Computed values

* triclinic In$_5$SnBiSb$_2$Te [P1, #1]: r2SCAN+D3(BJ)-ATM energy of mixing from In5SnSb3Te and In5SnBi3Te in the P1 structure 0.965 meV/atom